- amorphous Al2O3 with 7.2 OH/nm², reaction OH* + PhPO3H2 → C6H6O3P* + H2O (PhPO3H2 = phenylphosphonic acid), supercell area 1.11 nm², p_gas = 10 Pa: transition-state theory on optB88-vdW//r2SCAN+rVV10 (remark: r2SCAN+rVV10 missed its lab check on sticking probabilities; one patch of a glass that a learned potential made; the slab has a lower form; with estimated vibrations) lg(k_rev/s⁻¹), T = 250 °C 9.6, log10 of the reactive uptake coefficient at 250 °C 0.0